DFT results

Task: estimate the GGA-PBE result for CsO3Cl (space group R3m).
Answer: max. Γ phonon freq. (computed cell) 899.4 1/cm

Q: What does SevenNet-0 (machine-learned potential) give for orthorhombic CHfN4Nb3Zr (space group Imm2, no. 44)?
A: The max. Γ phonon freq. (computed cell) is 518.3 1/cm.

Q: What does GGA-PBEsol give for Al2O4Zn spinel (space group Fd-3m, no. 227)?
A: The max. Γ phonon freq. (computed cell) is 754.3 1/cm.

Q: What does MACE-MPA-0 (machine-learned potential) give for tetragonal CdPbSSe (space group I-4m2, no. 119)?
A: The max. Γ phonon freq. (computed cell) is 213.3 1/cm.

Q: What does GFN1-xTB (tight binding) give for rhombohedral ordered AlP0.75Sb0.125As0.125 (space group R3m, no. 160)?
A: The max. Γ phonon freq. (computed cell) is 467.7 1/cm.

Q: What does GGA-PBE give for cubic AlB3P4 (space group P-43m, no. 215)?
A: The max. Γ phonon freq. (computed cell) is 689.0 1/cm and the ΔE_mix vs. F-43m BP and F-43m AlP is 258.0 meV/atom.

Task: estimate the r²SCAN result for monoclinic InLuO8Ta2 (space group P2, no. 3).
Answer: max. Γ phonon freq. (computed cell) 820.7 1/cm and ΔE_mix vs. P2/c InTaO4 and P2/c LuTaO4 7.562 meV/atom

Task: estimate the GFN1-xTB (tight binding) result for Zr2AuSe4 (space group Fd-3m).
Answer: max. Γ phonon freq. (computed cell) 265.7 1/cm

Q: What does Stillinger-Weber (force field) give for HgTe (space group F-43m)?
A: The max. Γ phonon freq. (computed cell) is 170.8 1/cm.

Task: estimate the LDA result for monoclinic ordered CdSnAs1.5P0.5 (space group C2, no. 5).
Answer: max. Γ phonon freq. (computed cell) 318.6 1/cm and ΔE_mix vs. I-42d CdSnAs2 and I-42d CdSnP2 1.153 meV/atom

Task: estimate the r²SCAN result for galena (PbS) (space group Fm-3m, no. 225).
Answer: max. Γ phonon freq. (computed cell) 100.0 1/cm

Q: What does r²SCAN give for Al5GaN4P2 (space group P31m)?
A: The max. Γ phonon freq. (computed cell) is 741.9 1/cm.